First-principles data

formula  symmetry  case  functional  remark  substitution energy E_sub [eV]
monoclinic Bi2O2Se3Sr2  C2/m, No. 12  arsenic replacing selenium (10-fold site), substituted fraction x = 1/9  r2SCAN meta-GGA  -  2.1
monoclinic AgAuO4Pd2  P2/m, No. 10  nitrogen replacing oxygen (3-fold site), substituted fraction x = 1/12  DFT (PBEsol)  doubtful: it relaxed to a cell whose proportions differ from the given one's by over 8%  2.6
Ti3Ni4  R-3  Ta substituting for Ni (14-fold site), 1 in 16  AM05  doubtful: it includes the strain energy of another functional's geometry  1.2
trigonal Pb2SSnTe2  P-3m1, No. 164  nitrogen replacing sulfur, substituted fraction x = 1/4  DFT (PBEsol)  -  3.2
monoclinic AgAuIn5Ni5  Cm, No. 8  copper replacing nickel (site 1 of 3), substituted fraction x = 1/15  TM  doubtful: it includes the strain energy of another functional's geometry  0.2
monoclinic Ga3Sc5  C2/m, No. 12  aluminum replacing gallium (site 2 of 2), substituted fraction x = 1/12  vdW-DF-C09  doubtful: it includes the strain energy of another functional's geometry  0.7
rhombohedral AgAs2Rb5  R-3m, No. 166  tin replacing arsenic, substituted fraction x = 1/8  HSE06 hybrid DFT  -  1.3
SrAg2Al3  P6/mmm  Au substituting for Ag, 1 in 12  PET-OMat-S (machine-learned potential)  -  -0.9
orthorhombic GeLa2Ni4P3  Cmm2, No. 35  arsenic replacing phosphorus (site 3 of 3), substituted fraction x = 1/9  DFT-LDA  doubtful: it includes the strain energy of another functional's geometry  0.4
trigonal Mo3S4Se4Sn  P3m1, No. 156  phosphorus replacing sulfur (site 2 of 4), substituted fraction x = 1/12  HSE06 hybrid DFT  doubtful: it includes the strain energy of another functional's geometry  1.5
CaIrO3-type magnesium metagermanate  -  titanium replacing magnesium, substituted fraction x = 1/6  HSE06 hybrid DFT  doubtful: it includes the strain energy of another functional's geometry  1.4
tetragonal BGa2Ru2Y  P4/mmm, No. 123  iridium replacing ruthenium, substituted fraction x = 1/8  PET-OMat-S (machine-learned potential)  -  -0.2